BaSr4La (Amm2, no. 38) by HSE03 → computed VBM–CBM gap 0.00 eV
ScHf5C6 (C2/m, no. 12), (0 1 0) facet, film 4.9 angstroms in thickness by optB88-vdW → computed VBM–CBM gap 0.00 eV